| crystal | space group | system | method | result |
|---|---|---|---|---|
| MgWMoN4 | P2/m | temperature: 300, mass of: W, mass: 96.0 | Boltzmann equation in r2SCAN, with W's mass set to 96 | average lattice thermal conductivity at 300 K (BTE, r2SCAN) with the atomic mass of one element changed 74.75 W m⁻¹ K⁻¹; lattice thermal conductivity along the most conductive direction at 300 K (BTE, r2SCAN, atomic mass of one element changed) 97.35 W m⁻¹ K⁻¹; r2SCAN BTE phonon thermal conductivity κph in the direction of poorest heat conduction at 300 K, with one element assigned a different mass 37.64 W m⁻¹ K⁻¹; lattice thermal conductivity anisotropy κ_max/κ_min at 300 K with one element's mass changed (BTE, r2SCAN) 2.59; κ_lat (avg., isotopically pure, 300 K, r2SCAN-BTE, mass of one element modified) 87.39 W m⁻¹ K⁻¹; r²SCAN BTE mode-averaged phonon linewidth normalized by frequency at 300 K with mass substitution on one element 0.37 % |
| LaIrTe | F-43m | - | r²SCAN | net magnetization 0.00 Bohr magnetons per atom |
| BaSr2(AsO4)2 | R-3m | - | r²SCAN | density ρ 5.23 g cm⁻³; E_compound − E_competing phases 10 meV atom⁻¹; atomization energy per atom 5.13 eV atom⁻¹ |
| Ba3Rh2F12 | Pn-3m | - | HSE | computed direct gap Eg^dir 4.61 eV; computed Eg^SOC 4.51 eV |